DFT results

eitelite Na2Mg(CO3)2 | r²SCAN+rVV10 | heat of formation: -2.1 eV/atom